Simulation summary

formula & system & theory & remark & log10 of the reverse rate constant in s⁻¹ at 300 °C, per site at unit coverages & log10 of the reaction probability per gas-surface collision at 300 °C \\
\hline
surface reaction Al(iPr-amd)(CH$_3$)$_2$(a) → Al(CH$_3$)$_2$(a) + iPr-amd(a) on a slab of Al-terminated NiAl(100) & iPr-amd: N,N'-diisopropylacetamidinate & harmonic transition-state theory on RPBE//rev-vdW-DF2 & - & -3.7 & -15.2 \\
reaction CO* → C* + O* on Si-terminated NbSi$_2$(10-12) precovered with 13.7 Si per nm² & surface cell area 1.53 nm² & harmonic transition-state theory on rev-vdW-DF2 & this method missed its lab check on clean surfaces' barriers; the layer has a lower arrangement that the search missed; the surface itself rearranges & -5.2 & -1.4 \\